DFT results

compound  symmetry  theory  result
K₂SbTe₃  P4/nmm, #129  r2SCAN+rVV10, from the optical spectrum  Drude plasma frequency 6.85 eV
K7Li6Be6(PF6)F24  R3  r2SCAN+rVV10  magnetic moment per atom 0.00 μ_B/atom
Y2HgO2  I4/mmm  r2SCAN meta-GGA  transparency bandwidth above the lowest plasmon energy 0.00 eV; spectral bandwidth of optical hyperbolicity 0.38 eV; chroma in the L*a*b* color space 10; CIE L* 67; color coordinate a* -1; b* value 10
RbSrIrH₆  F4̄3m, #216  HSE06 hybrid DFT  computed band gap 4.45 eV